Simulation summary

Formula	Space group	System	Theory	Result
Na₂TaNbO₆	R3	-	SevenNet-l3i5 (machine-learned potential)	formation energy -2.53 eV/atom
Al₄PAs₂Sb	Pm	under uniaxial strain of +1.6% in the [001] direction	LDA	electron effective mass 0.25 m_e